r2SCAN+rVV10 gives a V3Sb (100)/cubic TaN (100) stack an interface separation energy of 2.95 J m⁻², a shortest distance across the interface of 1.93 Å and a contact potential of 0.359 eV.